Computed values

Compound  System  Method  Remark  Molecular adsorption energy (negative if bound) [eV]
amorphous Al2O3 with 7.2×10¹⁴ OH/cm²  Mo(CO)6 adsorbed on a full inhibitor layer of pyridine (bound by pyridine → pyridine*; 0.9 per nm²), 1.11 nm² cell  r²SCAN+rVV10  not checked against measurements; one patch of a glass that a learned potential made; the slab has a lower form  -0.89